Simulation summary

formula & symmetry & system & lab value & functional & remark & electron effective mass [m_e] \\
\hline
AgBC$_{4}$N$_{4}$ & P$\bar{4}$3m & uniaxial strain ∥ [001]: -0.8% & - & DFT (PBEsol) & - & 2.77 \\
Lu3NbO7 & Pnma & - & - & SOGGA11 & doubtful & 2.83 \\
orthorhombic BeSiN$_{2}$ & - & (010) plane strained biaxially by -1.5% & - & DFT-LDA & - & 0.46 \\
Nb$_{2}$La$_{2}$BaO$_{9}$ & I4/mmm & uniaxial strain ∥ [100]: -0.5% & - & DFT (PBEsol) & - & 0.41 \\
51R-SiC & - & uniaxial strain ∥ [0001]: +1.2% & unstrained SiC (α, P63mc): electron mass 0.6 m_e (averaged effective mass) & GFN1-xTB (tight binding) & - & 0.60 \\
Li7TaO6 & R3 & +1.5% shear strain between [11-20] and [1-100] & - & HSE06 hybrid DFT & doubtful & 2.48 \\
CO$_{2}$ & P4$_{2}$/mnm & P = 1.5 GPa & - & optB88-vdW & - & 0.92 \\
ScOCl & Pmmn & - & - & MVS & doubtful & 1.78 \\
Bi$_{2}$CaO$_{6}$ & P$\bar{3}$1m & (10$\bar{1}$0) plane strained biaxially by -1% & - & HSE06 hybrid DFT & - & 0.37 \\
titanite-type CaGe$_{2}$O$_{5}$ & C2/c & P = 4 GPa & - & r2SCAN meta-GGA & - & 0.36 \\
InTlNa$_{2}$Br$_{4}$ & Imma & - & - & SCAN & - & 0.53 \\
SbInO3 & Cm & - & - & DFT (PBEsol) & doubtful: it relaxed to a cell whose proportions differ from the given one's by over 8% & 0.44 \\
Pb$_{3}$Ge$_{5}$Se$_{2}$Te$_{6}$ & Cm & uniaxial ε_[100] = +1%, ε$_{⊥}$ = 0 & - & r2SCAN meta-GGA & - & 0.39 \\
Ba2CoHgO4 & P2/m & - & - & r2SCAN meta-GGA & doubtful & 4.75 \\
ordered Cd$_{0.8}$Hg$_{0.2}$Se & I$\bar{4}$ & - & - & mBJ & - & 0.15 \\
Ga$_{4}$As$_{3}$F$_{3}$ & Cm & - & - & GLLB-SC & - & 0.10 \\